Simulation summary

At the DFT-PBEsol level, a (110) slab of orthorhombic CsRbTe3 [No. 36] (20.5 Å film) shows a CBM depth below vacuum of 3.32 eV.